First-principles data

crystal	system	theory	remark	thermochemical threshold energy at 0 K [eV]
the gas-phase dissociative ionization e⁻ + 1-C4H8 → C2H5⁺ + C2H3 + 2 e⁻	parent molecule: 1-butene	CCSD(T)//ωB97X-D3(BJ)	-	12.31
gas-phase dissociative ionization e⁻ + InMeCl → InMe⁺ + Cl + 2 e⁻	-	B2GP-PLYP-D3(BJ)//ωB97X-D3(BJ)	not checked against measurements	10.03
the gas-phase dissociative ionization e⁻ + BeMe2 → BeMe⁺ + CH3 + 2 e⁻	-	CCSD(T)//ωB97X-D3(BJ)	not checked against measurements	11.85
gas-phase EI fragmentation pathway BeH₂ + e⁻ → BeH + H⁺ + 2e⁻	-	CCSD(T)//ωB97X-D3(BJ)	not checked against measurements	17.59
the gas-phase ion-pair formation e⁻ + WCl6 → WCl5⁺ + Cl⁻ + e⁻	-	PBE0-D3(BJ)//ωB97X-D3(BJ)	not checked against measurements	7.20
gas-phase dissociative electron attachment e⁻ + InMe2(OH2) → InMe2⁻ + H2O	-	r2SCAN-D4//ωB97X-D3(BJ)	not checked against measurements	-0.84
gas-phase ion-pair formation e⁻ + WO2Me → W(O)Me⁺ + O⁻ + e⁻	-	B2GP-PLYP-D3(BJ)//ωB97X-D3(BJ)	not checked against measurements	13.65
gas-phase dissociative electron attachment e⁻ + AlH(iBu) → AlH⁻ + iBu	-	B2GP-PLYP-D3(BJ)//ωB97X-D3(BJ)	not checked against measurements	1.69
gas-phase ion-pair formation e⁻ + ZnMe(NHMe) → Zn(NHMe)⁺ + CH3⁻ + e⁻	-	PBE0-D3(BJ)//ωB97X-D3(BJ)	not checked against measurements; a ground state's spin is unsure	10.84
gas-phase dissociative electron attachment e⁻ + GaH3(NHMe2) → GaH2(NHMe2)⁻ (as loosely held pieces) + H	-	B2GP-PLYP-D3(BJ)//ωB97X-D3(BJ)	not checked against measurements	3.04
the gas-phase dissociative ionization e⁻ + P(O)H2 → PH2⁺ + O + 2 e⁻	-	r2SCAN-D4//ωB97X-D3(BJ)	not checked against measurements	14.92
the gas-phase dissociative ionization e⁻ + C2HF → CF⁺ + CH + 2 e⁻	parent molecule: fluoroacetylene	CCSD(T)//ωB97X-D3(BJ)	-	16.49
the gas-phase dissociative ionization e⁻ + AlH2(NCO) → AlH2 + NCO⁺ + 2 e⁻	-	B2GP-PLYP-D3(BJ)//ωB97X-D3(BJ)	not checked against measurements	17.15
gas-phase dissociative electron attachment e⁻ + Si(NMe2) → Si⁻ + NMe2	-	B2GP-PLYP-D3(BJ)//ωB97X-D3(BJ)	not checked against measurements	2.68
the gas-phase dissociative ionization e⁻ + InMe(Me-amd) → InMe⁺ + Me-amd + 2 e⁻	Me-amd: N,N'-dimethylacetamidinato	ωB97M-V//ωB97X-D3(BJ)	not checked against measurements	9.34
gas-phase dissociative ionization e⁻ + Zr(OMe)4(NH3) → Zr(OMe)4 + NH3⁺ + 2 e⁻	-	ωB97M-V//ωB97X-D3(BJ)	not checked against measurements	10.65
gas-phase dissociative ionization e⁻ + Ru(C6H6)(chd) → Ru(chd)⁺ + C6H6 + 2 e⁻	chd: 1,3-cyclohexadiene	r2SCAN-D4//ωB97X-D3(BJ)	not checked against measurements	9.17
dissociative attachment process e + CFBrI₂ → Br⁻ + CFI₂ in the gas phase	-	r2SCAN-D4//ωB97X-D3(BJ)	not checked against measurements	-1.02
OH⁺ + MgI + 2e⁻ fragmentation channel of gas-phase MgI(OH) under electron impact	-	CCSD(T)//ωB97X-D3(BJ)	not checked against measurements	17.61
production of CF₂⁻ plus CHF₂ by dissociative attachment of a free electron to vapor-phase CHF₂CF₂	parent molecule: 1,1,2,2-tetrafluoroethyl radical	PBE0-D3(BJ)//ωB97X-D3(BJ)	not checked against measurements	2.18
gas-phase dissociative ionization e⁻ + SiMe3(NEt2) → SiMe2(NEt2) + CH3⁺ + 2 e⁻	-	CCSD(T)//ωB97X-D3(BJ)	not checked against measurements	13.66
the gas-phase dissociative electron attachment e⁻ + InMe2(OPh) → InMe2 + OPh⁻	-	PBE0-D3(BJ)//ωB97X-D3(BJ)	not checked against measurements	0.59
Cl atom elimination from CCl₂ upon gas-phase electron capture to leave the CCl⁻ anion	-	r2SCAN-D4//ωB97X-D3(BJ)	not checked against measurements	1.99
electron-induced fragmentation of gas-phase PtO into O⁺, a neutral platinum atom and 2 outgoing electrons	-	PBE0-D3(BJ)//ωB97X-D3(BJ)	not checked against measurements; includes a large, rough spin-orbit shift; a ground state's spin is unsure	17.75
gas-phase EI fragmentation pathway SnFBr₂ + e⁻ → SnBr₂ + F⁺ + 2e⁻	-	PBE0-D3(BJ)//ωB97X-D3(BJ)	not checked against measurements	20.37
gas-phase dissociative ionization e⁻ + MgCl(NEt2) → MgCl⁺ + NEt2 + 2 e⁻	-	PBE0-D3(BJ)//ωB97X-D3(BJ)	not checked against measurements	10.65
dissociative attachment process e + TaHF₂ → F⁻ + TaHF in the gas phase	-	CCSD(T)//ωB97X-D3(BJ)	not checked against measurements; a ground state's spin is unsure	3.59
gas-phase dissociative electron attachment e⁻ + GeH2(SMe2) → GeH(SMe2)⁻ (as loosely held pieces) + H	-	PBE0-D3(BJ)//ωB97X-D3(BJ)	not checked against measurements	2.39
gas-phase dissociative ionization e⁻ + SnMe2(vinyl) → SnMe(vinyl) + CH3⁺ + 2 e⁻	-	PBE0-D3(BJ)//ωB97X-D3(BJ)	not checked against measurements	11.61
the gas-phase dissociative electron attachment e⁻ + GeH2Et2 → GeH2Et + C2H5⁻	-	B2GP-PLYP-D3(BJ)//ωB97X-D3(BJ)	not checked against measurements	3.51
gas-phase dissociative electron attachment e⁻ + RhCp(cod) → RhCp⁻ + cod	cod: 1,5-cyclooctadiene	ωB97M-V//ωB97X-D3(BJ)	not checked against measurements	2.87
the gas-phase dissociative ionization e⁻ + Cr(PF3)2 → Cr(PF3) + PF3⁺ + 2 e⁻	-	ωB97M-V//ωB97X-D3(BJ)	not checked against measurements	11.71